First-principles data

When an O atom (bonded to 1 In, 1 Ga and 1 Zn at 1.82 to 2.12 Å) in InGaZnO4 in a low-density amorphous state at 5.24 g/cm³ (defect-free, melt-quenched sample 1) is calculated with HSE06 on r2SCAN geometries (remark: such values missed their lab check; a learned potential made the glass), the C_Q (e²qQ/h) of ¹⁷O is 6.17 MHz.
When the reaction O-Hf(NEtMe)(OH)2* + H2O → O-Hf(OH)3* + HNEtMe (co-reactant's ligand exchange; following O-H* + Hf(NEtMe)4 → O-Hf(NEtMe)3* + HNEtMe and then O-Hf(NEtMe)3* + H2O → O-Hf(NEtMe)2(OH)* + HNEtMe and then O-Hf(NEtMe)2(OH)* + H2O → O-Hf(NEtMe)(OH)2* + HNEtMe; the grafted Hf is bonded to one O and one OH of the surface) on hydroxylated (101) surface of α-cristobalite SiO2, 4.9 OH nm⁻², all single silanols (periodic surface cell, 1.63 nm²) is calculated with r2SCAN+rVV10, the ZPE shift of the forward reaction barrier, from the adsorbed state is -0.08 eV, the zero-point correction to ETS, with the separated reactants as the zero of energy is 0.01 eV, the ZPE shift of the initial-state adsorption energy (before reaction) is 0.10 eV and the zero-point correction to ΔE_rxn, from the separated reactants to the separated products is 0.07 eV.
When the formation of Mo(N(CH3)2)* and N(CH3)2* from Mo(N(CH3)2)2* on the Mo(111) slab is calculated with r2SCAN+rVV10//rev-vdW-DF2 (remark: this method puts whole depositions too far uphill), the energy of reaction with all species adsorbed separately is 0.01 eV.
When Sn on Hf's site next to interstitial F in monoclinic HfO2 (space group P21/c) (charge -3, atom: O with 3 Hf at 1.99 to 2.89 Å, 1 Sn at 2.32 Å, 1 F at 2.39 Å and 1 O at 2.40 Å, 2.3 Å from the defect) is calculated with PBEsol ΔSCF on r2SCAN geometries (remark: such values missed their lab check), the O 1s BE shift referenced to the same crystallographic site in the pristine host is -1.37 eV and the O 1s core-level binding energy shift relative to the average over O sites in the perfect crystal is -1.61 eV.